KNaTe (P63/mmc) | r2SCAN | clamped-ion dielectric permittivity ε(∞) 4.17
Cs2SnF6 (P-3m1) | r2SCAN | clamped-ion dielectric permittivity ε(∞) 2.25
rhombohedral Ba2SbI (No. 166) | r2SCAN | clamped-ion dielectric permittivity ε(∞) 5.96
rhombohedral strontium bismuth iodide (Sr2BiI) (No. 166) | r2SCAN | clamped-ion dielectric permittivity ε(∞) 6.27
elpasolite K2LiAlF6 | r2SCAN | clamped-ion dielectric permittivity ε(∞) 2.03 | frequency of the lowest Γ-point optical mode 125 cm^-1 | top of the phonon spectrum at Γ with the LO–TO correction applied 653 cm^-1
LiTaF6 (Fm-3m) | PBEsol | clamped-ion dielectric permittivity ε(∞) 2.05 | frequency of the lowest Γ-point optical mode 13 cm^-1 | top of the phonon spectrum at Γ with the LO–TO correction applied 699 cm^-1